Calculated properties

With r²SCAN, we obtain for Al on La's site in hexagonal La2O3 (space group P-3m1) (charge 0) (remark: such values missed their lab check, which had only other elements) a mean initial-state La 3d binding energy shift of 3 atoms at 3.3 Å from the defect centre, relative to the pristine crystal of 0.02 eV and a mean initial-state La 3d binding energy shift of 6 atoms at 3.9 Å from the defect centre, relative to the pristine crystal of 0.12 eV.